Calculated properties

| compound | symmetry | case | measured | functional | remark | result |
|---|---|---|---|---|---|---|
| orthorhombic zirconium(IV) oxide (ZrO2) | Pbcn | - | ZrO2 (phase not stated): density 6.1 g/cm³ (ceramic, hot isostatically pressed) | GGA-PBE | - | crystal density 5.356 g/cm³; average nearest-neighbor distance 2.056 Å; cell length a 4.994 Å; b 5.801 Å; length of lattice vector c 5.275 Å; average nearest-neighbor distance at the 6-coordinate Zr site 2.125 Å |
| MoSeTe | R3m | -1% biaxial strain in the (0001) plane | - | DFT-LDA | - | volume per atom 21.4 Å3/atom |
| monoclinic Bi4 I1 O4 P1 | C2/m | +1.5% biaxial strain in the (001) plane | - | revPBE+D3(BJ) | - | calculated Eg (direct) 0.372 eV |
| tetragonal C6 Ge1 Sn1 | P-42m | - | - | GGA-PBEsol | - | lowest Γ-point phonon frequency excluding acoustic modes (imaginary reported as negative) 204.7 cm-1 |
| orthorhombic Ge2 O8 Si1 Zr1 | Cmmm | -0.8% biaxial strain in the (001) plane | - | HSE06@PBE | - | calculated Eg (direct) 4.089 eV |
| TiSiO4 | F-43m | - | - | DFT-LDA | - | calculated band gap Eg 3.90 eV |
| Ga3ScAl2N6 | P31m | - | - | LAK | - | formation enthalpy -1.17 eV per atom |
| orthorhombic diniobium pentoxide (Nb2O5) | Pbam | +1% uniaxial strain along [010] | - | r2SCAN meta-GGA | doubtful | orientationally averaged effective hole mass (harmonic average) 3.828 m₀ |
| monoclinic B4 Ca1 Li8 O12 Sr1 | P2/m | - | - | GGA-PBEsol | doubtful: it includes the strain energy of another functional's geometry | formation enthalpy -2.46 eV per atom |
| Ga4AlN5 | R-3m | - | - | GGA-PBEsol | doubtful | orientationally averaged effective hole mass (harmonic average) 0.696 m₀ |
| Zr8Mo4CN3 | P-3m1 | - | - | PET-OMAD-S (machine-learned potential) | - | volume per atom 15.6 Å3/atom |
| monoclinic F3 La2 Lu2 N3 | Pm | +2% biaxial strain in the (001) plane | - | r2SCAN meta-GGA | doubtful | orientationally averaged effective hole mass (harmonic average) 1.205 m₀ |
| rhombohedral Bi2 Ca1 O6 Sn1 | R-3 | -1.5% biaxial strain in the (0001) plane | - | PBE+D3(BJ) | doubtful | orientationally averaged effective hole mass (harmonic average) 6.668 m₀ |
| orthorhombic silicon(IV) oxide (SiO2) | P2_12_12_1 | -1.5% biaxial strain in the (100) plane | - | GGA-PBE | - | largest O–ligand distance in the first coordination shell 1.626 Å; strain component in the direction normal to (100) -0.378 % |
| diamond (carbon) | - | - | smallest direct gap 7.12 eV (diamond, natural diamond, onset of direct absorption, optical absorption) | PBE0 | - | calculated Eg (direct) 7.840 eV |
| tetragonal Hf1 O6 Ru1 Sr2 | I4/m | - | - | GGA-PBEsol | - | cell length a 5.622 Å; length of lattice vector c 8.058 Å; crystal density 7.183 g/cm³; average nearest-neighbor distance 2.108 Å |
| tetragonal Mo1 O6 Se1 | P4/mmm | - | - | GGA-PBE | - | volume per atom 13.4 Å3/atom |
| orthorhombic Al1 As8 In7 | Pmm2 | +4.5% biaxial strain in the (001) plane, other dimensions held | - | r2SCAN meta-GGA | - | average nearest-neighbor distance 2.672 Å; minimum distance from As to its nearest neighbors 2.555 Å; largest As–ligand distance in the first coordination shell 2.743 Å |
| B2 ruthenium monoaluminide | - | +2.4% uniaxial strain along [001] | - | SevenNet-l3i5 (machine-learned potential) | - | lowest Γ-point phonon frequency excluding acoustic modes (imaginary reported as negative) 226.3 cm-1 |
| S6 V2 W1 | - | freestanding sheet | - | GGA-PBE | - | work function Φ 5.90 eV |
| tetragonal Al1 Ca2 O6 Ta1 | P4/mmm | - | - | r2SCAN meta-GGA | - | me* 0.42 m₀ |
| Nb2 Pd1 Se6 | - | freestanding sheet | - | r2SCAN meta-GGA | - | average nearest-neighbor distance 2.531 Å; vertical distance between the top and bottom atoms 3.878 Å; cell length a 3.401 Å; b 19.03 Å; average nearest-neighbor distance at the 3-coordinate Se site 2.601 Å |
| ottemannite Sn2S3 | Pnma | +0.75% shear strain between [010] and [001] | - | rev-vdW-DF2 | doubtful | me* 0.88 m₀ |
| hexagonal Al1 As3 Sc2 | P-6m2 | - | - | vdW-DF-cx | - | formation enthalpy -0.93 eV per atom |
| hexagonal B1 Mg1 | P6_3/mmc | - | - | optB88-vdW | - | mean density of states in a window of roughly ±0.2 eV centred on EF 0.247 states/eV per atom; Fermi velocity averaged over the Fermi surface 10.08 10⁵ m/s |
| trigonal Mo1 S1 Se1 | P-3m1 | +1.5% uniaxial strain along [0001] | - | GFN1-xTB (tight binding) | doubtful: it relaxed to a cell whose proportions differ from the given one's by over 8% | volume per atom 19.4 Å3/atom |
| orthorhombic Cd2 Mg1 O4 Zn1 | Amm2 | -3.6% biaxial strain in the (001) plane | - | MACE-MPA-0 (machine-learned potential) | - | volume per atom 14.1 Å3/atom |
| tetragonal F1 H2 In1 | P4/mmm | - | - | r2SCAN meta-GGA | - | mean density of states in a window of roughly ±0.2 eV centred on EF 0.057 states/eV per atom |
| HfGeO4 | I41/a | - | - | HSE06@PBE | - | calculated band gap Eg 5.94 eV |
| germanium(II) telluride (GeTe) | - | freestanding sheet | - | rev-vdW-DF2 | - | ionization potential (IP) 4.47 eV |
| trigonal N6 Nb5 Zr1 | P-3m1 | on the lattice of Hf5ZrN6 | - | GGA-PBE | - | mean density of states in a window of roughly ±0.4 eV centred on EF 0.506 states/eV per atom |
| delta-molybdenum mononitride | P6_3mc | +1% biaxial strain in the (0001) plane | - | GGA-PBEsol | - | mean density of states in a window of roughly ±0.4 eV centred on EF 0.392 states/eV per atom; E(ε) − E(0) 3.451 meV atom⁻¹; average in-plane stress (tensile positive) 6.179 GPa |